First-principles data

PBEsol gives a Re substitutional on In in cubic InN in F-43m (site fraction 1/16) (remark: doubtful: the moment doesn't fit the electron count, so bands are partly filled on this k-mesh) a total magnetic moment per cell of 0.963 μB and a largest on-site spin moment of 0.474 μB.
GW (G0W0 from PBE) gives a rhombohedral Ca2AuO2Br(11-20) slab in R-3m (5.7 Å thick film) a calculated minimum vertical band gap of 4.267 eV.
PET-OMAD-S (machine-learned potential) predicts that orthorhombic TiTa2Ge6 in C222 (remark: without LO-TO splitting) has a highest Γ-point phonon frequency of 284 cm-1.
MS-PBEl gives tetragonal SrRhSn in P4/nmm (remark: doubtful: it includes the strain energy of another functional's geometry) a formation energy per atom of -0.63 eV per atom.
HSE06 predicts that alpha-CaAlF5 in C2/c has a mean nearest-neighbour (NN) distance of aluminum for a coordination number of 6 of 1.817 Å.
r2SCAN predicts that a tetragonal MgZr3Co2(101) slab in P4/mmm (8.8 Å thick film) has a calculated VBM–CBM gap of 0.00 eV.
r2SCAN predicts that a neutral vacant Sb site (site 1 of 3) in orthorhombic ordered InP0.2As0.2Sb0.6 in Imm2 (30-atom supercell, referenced to the pure elements) has an E_form of 2.50 eV.
HSE06 gives a neutral vacant Cu site (site 4 of 4) in trigonal ScCu8Sn3 in P3m1 (36-atom host supercell) a density of states N(E) averaged over approximately E_F ± 0.4 eV of 0.290 states/eV per atom.
LDA predicts that a neutral vacant Rh site in orthorhombic Y5Rh2Au in Fmmm (32-atom host supercell) has a density of states N(E) averaged over approximately E_F ± 0.4 eV of 1.008 states/eV per atom.
r2SCAN gives a neutral P antisite on the Ga site (site 2 of 6) in trigonal Ga3PAs2 in P3m1 (36-atom host supercell) an average outward displacement of the defect's nearest neighbors of 0.029 Å and a maximum host-atom displacement of 0.148 Å.
LDA gives the (11-20) surface of wurtzite MgS in P63mc (18.1 Å film) a valence band maximum below the vacuum level of 6.72 eV.
LDA+U gives tetragonal HoMn2Si2 in I4/mmm a density of states N(E) averaged over approximately E_F ± 0.4 eV of 0.705 states/eV per atom, a spin polarisation in the vicinity of the Fermi level of -2.67 % and a largest on-site spin moment of 3.940 μB.
r2SCAN gives a tetragonal CaCuAl(100) slab in I4/mmm (6.5 Å thick film) (remark: doubtful) a density of states N(E) averaged over approximately E_F ± 0.2 eV of 0.348 states/eV per atom.
LMBJ gives orthorhombic Sr2Ca2SO3 in Imm2 an electron effective mass m* of 0.63 m_e.
optB86b-vdW predicts that an orthorhombic WAlO4(010) slab in Cmmm (13.3 Å thick film) has a calculated VBM–CBM gap of 0.00 eV.
r2SCAN gives a neutral Zn vacancy in Pt6ZnSb in Fm-3m (32-atom cell) an average outward displacement of the defect's nearest neighbors of -0.016 Å and a maximum host-atom displacement of 0.016 Å.
r2SCAN gives tetragonal Cu5Al2Si in I4/mmm a cell volume per atom of 12.4 Å³/atom.
r2SCAN gives a neutral vacant In site in tetragonal La3In4Ge in I4/mcm (32-atom host supercell) an average outward displacement of the defect's nearest neighbors of -0.008 Å and a maximum host-atom displacement of 0.212 Å.
HSE12 predicts that orthorhombic MnFe2Co8Ni in Cmm2 has a calculated VBM–CBM gap of 0.00 eV.
HSE06 predicts that a tetragonal Ni8Sb(001) slab in I4/mmm (5.4 Å thick film) (remark: doubtful: it includes the strain energy of another functional's geometry) has a surface energy per unit area of 1.27 J m⁻².
PBEsol predicts that a Hg substitutional on Zn (9-fold site) in monoclinic Y3Zn4Al7 in C2/m (site fraction 1/12) has a density of states N(E) averaged over approximately E_F ± 0.4 eV of 0.366 states/eV per atom.
rVV10 predicts that a Cr substitutional on Mo (3-fold site) in trigonal MoVS3Te in P3m1 (site fraction 1/6) has an a-axis length of 3.306 Å, a length of lattice vector c of 25.21 Å, a ⟨d⟩ from the doped site to its 3 NNs of 2.342 Å and a ΔV/V (per-atom volumes) of -0.704 %.
r2SCAN gives a Na substitutional on Sr in double perovskite Sr2AlNbO6 (12.5% Na doping) an a-axis length of 7.774 Å, a ⟨d⟩ from the doped site to its 12 NNs of 2.772 Å and a ΔV/V (per-atom volumes) of -0.520 %.
evGW0@PBEsol predicts that a neutral Se antisite on the Te site in tetragonal Al2TeSe4 in I4/m (28-atom host supercell) has a calculated maximum gap around the Fermi energy of 2.339 eV and a calculated HOMO-LUMO energy gap ΔE_HL of 2.339 eV.
r2SCAN+D3(BJ)-ATM gives rhombohedral BaMg2Au in R3m a density of states N(E) averaged over approximately E_F ± 0.4 eV of 0.680 states/eV per atom.
HSE06 predicts that rhombohedral ordered RhPSe0.25S0.75 in R3 has a calculated VBM–CBM gap of 2.17 eV.
r2SCAN predicts that a tetragonal YPd7Si2(100) slab in I4/mmm (8.0 Å thick film) has a density of states N(E) averaged over approximately E_F ± 0.2 eV of 0.417 states/eV per atom.
PBEsol gives Pd in Fm-3m a density of states N(E) averaged over approximately E_F ± 0.2 eV of 2.217 states/eV per atom and a mean Fermi velocity ⟨v_F⟩ of 2.952 10⁵ m/s.
r2SCAN gives triclinic Y2Ta2C3 in P-1 an a-axis length of 3.388 Å, a lattice constant b of 5.784 Å and a length of lattice vector c of 6.102 Å.
PBEsol+U predicts that an orthorhombic Ga2MnWO8(100) slab in Cmmm (9.5 Å thick film) has a largest on-site spin moment of 3.876 μB.
PBEsol gives a (10-10) film of Nb2RuAl3 (about 13 Å thick (on the ordered crystal's own axes)) a density of states N(E) averaged over approximately E_F ± 0.2 eV of 0.663 states/eV per atom.
BEEF-vdW gives a Ca substitutional on Y in monoclinic YRu2CP in C2/c (site fraction 1/6) (remark: doubtful: it includes the strain energy of another functional's geometry) a substitution energy of 1.01 eV.